Nb2V2C3N (No. 166); PBEsol; density of states within about 0.2 eV of the Fermi energy 0.405 states/eV per atom; arithmetic mean of the Voigt and Reuss shear moduli 193.8 GPa; polycrystalline Young's modulus (Hill) 483.2 GPa; C11 574.5 GPa; C12 170.3 GPa; C13 206.9 GPa
CoIr3 (Pm-3m), +2.4% biaxial strain in the (001) plane; PBEsol+SOC; density of states within about 0.2 eV of the Fermi energy 1.458 states/eV per atom; average v_F 3.520 10⁵ m/s
D022 Pd3In; PBEsol; density of states within about 0.2 eV of the Fermi energy 0.443 states/eV per atom; average v_F 5.910 10⁵ m/s
SrPtAg4 (No. 187); PBEsol+SOC; density of states within about 0.2 eV of the Fermi energy 0.302 states/eV per atom
HfV4C4P (No. 139); LAK; density of states within about 0.2 eV of the Fermi energy 0.667 states/eV per atom
Ti2TaV3C4 (No. 164); mBEEF; density of states within about 0.2 eV of the Fermi energy 0.460 states/eV per atom; near-E_F spin polarization 22.92 %; maximum atom-resolved spin moment 1.140 μ_B
La2PtNi (No. 26); PBEsol; density of states within about 0.2 eV of the Fermi energy 0.719 states/eV per atom
Sr2CoOsO6 (I4/m); PBEsol+SOC; density of states within about 0.2 eV of the Fermi energy 0.800 states/eV per atom; maximum atom-resolved spin moment 2.566 μ_B; maximum on-site orbital magnetic moment (absolute value) 0.207 μ_B